First-principles data

Task: estimate the DFT-LDA result for a thin film exposing the (100) face of HfScMg (≈8 Å thick, Mg → In substitution at the outermost Mg sites).
Answer: WF 3.19 eV

Q: What does optB88-vdW give for the CuPdLa$_{2}$Ge$_{2}$(11-20) surface in P-6m2 (t$_{film}$ = 6.4 Å)?
A: The WF is 3.43 eV.

Q: What does optB88-vdW give for the Rh$_{5}$Y$_{4}$Ca(110) surface in P4/mmm (t$_{film}$ = 9.6 Å)?
A: The WF is 3.75 eV.

Q: What does HSE06 hybrid DFT give for the W$_{2}$V(001) surface in I4/mmm (t$_{film}$ = 4.6 Å)?
A: The WF is 3.59 eV.